Calculated properties

r²SCAN+rVV10 predicts that a surface Zn atom (bonded to 2 O and 2 F, and to F of the adsorbate; 2.7 Å below the adsorbate-free surface's top heavy atom) beside reacted XeF2 (split into FXe (on O) and F (on Zn)) on fluorinated ZnO(101̄0) (wurtzite) with F at 11.9 per nm² (coverage 0.75 per nm²) (remark: the surface is metastable, as it has a lower form; other products may be lower) has a smallest bonded Zn–O distance of 1.95 Å, a maximum bond distance r_max(Zn–O) of 1.96 Å, a smallest bonded Zn–F distance of 2.00 Å, a maximum bond distance r_max(Zn–F) of 2.12 Å and an interatomic distance of the Zn-F bond (substrate to adsorbate) of 2.08 Å.